Calculated properties

crystal; space group; case; theory; adsorption energy of NH3 by r2SCAN [eV]
tetragonal Pd₂Tb₅Sb; I4/mcm, No. 140; (001) facet; r2SCAN; -1.13